Simulation summary

- Ca2AgAl in P4/mmm, #123: DFT (r2SCAN) average atomic basin volume of calcium from Bader analysis 15.1 Å^3, average atomic basin volume of silver from Bader analysis 34.1 Å^3, average atomic basin volume of aluminum from Bader analysis 37.2 Å^3
- K2PaU3O12 in R-3m: DFT (r2SCAN) computed band gap Eg of the nonmetallic spin channel 2.77 eV
- CsAgPdCl6 in P312, #149: r2SCAN+rVV10 electron eff. mass (ab plane) 5.8 m₀, electron effective mass along [001] 9.1 m₀
- Ba3Al10GeO20 in C2/m, #12: r2SCAN shifted to the HSE06 gap direct optical absorption onset E_onset at 1 μm⁻¹ 6.72 eV, computed absorption edge offset above Eg 0.45 eV, direct optical absorption onset E_onset at 10 μm⁻¹ 7.55 eV, α at 589 nm (direct transitions only) 0.00 per μm, maximum theoretical PV efficiency for a 0.5-micrometer-thick absorber (direct absorption only) 0.0 %
- Sn2O(C4O4)·H2O in C2/m, #12: r2SCAN+rVV10 ΔEf -0.89 eV/atom
- Hf2Ni3Au in P4mm: DFT (r2SCAN) real part of the dielectric function at 633 nm 10, Im(ε) at 633 nm 12
- Y5Mg4Zn in P4/mmm: DFT (r2SCAN) Bader partial charge averaged over Y sites 1.10 e, Bader partial charge averaged over Mg sites -0.92 e, Bader partial charge averaged over Zn sites -1.81 e
- HfCrGa5 in P4/mmm: DFT (r2SCAN) ΔEf -0.23 eV/atom